At the r²SCAN+rVV10 level, the etch step CF4(g) → CF (on 3 Ta) + 3 F (each on 3 Ta) (CF4 breaking its C-F bond) on bare Ta(110) surface (1.23 nm² slab cell) shows a q_TS(Ta) of the reacting atom (Bader) of 0.06 e, a q_TS(C) of the reacting atom (Bader) of 2.38 e and a q_TS(F) of the reacting atom (Bader) of -0.70 e.